MS2 gives Ga8P3As5 (P2) (-2.25% strain along [100], no Poisson relaxation) a calculated E_g (direct) of 1.445 eV.
DFT (LDA) gives In3Ga3S2Se4 (Cm) (-2% [100] uniaxial strain) a calculated E_g (direct) of 0.410 eV.